Crystal & Space group & Theory & Result \\
\hline
PaBrCl$_{4}$ & Pnnm & r²SCAN+rVV10 & formation energy -1.96 eV per atom \\
ZrLaBa$_{2}$O$_{6}$ & C2/m & r2SCAN & nearest neighbours (Zr–O) 2.10 Å; nearest neighbours (La–O) 2.36 Å; nearest neighbours (Ba–O) 2.68 Å \\